First-principles data

When an O atom (bonded to 2 In and 2 Zn; 3.41 Å from the defect) at interstitial H (charge +1; as a hydroxyl; nearest metals In at 2.6 Å, In at 2.7 Å, Zn at 2.8 Å, Zn at 3.0 Å and In at 3.1 Å) in amorphous InGaZnO4 of low density (5.53 g/cm³) is calculated with r2SCAN meta-GGA (remark: not checked against measurements; a learned potential made the glass; without the cell's charged background, about 0.2 eV higher per unit of positive charge; with the core hole its sign may differ), the initial-state chemical shift of the O 1s binding energy from its mean in the defect-free film is 0.47 eV and the O 1s binding energy shift in the initial-state approximation, relative to the same atom without the defect is 0.24 eV.